DFT results

At the r2SCAN+rVV10 level, defect chalcopyrite CdGa2Te4 shows a heat of formation of -0.44 eV atom⁻¹. At the PBEsol level, Hf3PdTc2 [P4/mmm] shows a B0 of 188 GPa.